DFT results

Q: What does HISS give for H_i in a-In-Hf-Zn-O (In:Hf:Zn = 3:1:2) (electron chemical potential at the CBM, 18 sampled sites that can bind excess electrons) (remark: a learned potential made the glass; not checked against measurements)?
A: The percentage of sites whose stable charge state is +1 is 72 % and the percentage of sites whose stable charge state is -1 is 28 %.

Task: estimate the r2SCAN result for interstitial H in amorphous In-Ta oxide (In:Ta = 5:1) (12 sampled sites that can trap electrons, Fermi level at the conduction band minimum) (remark: a learned potential made the glass; not checked against measurements; single trapped electrons weren't searched, and may be lower in hybrids).
Answer: percentage of sites whose stable charge state is +1 100 %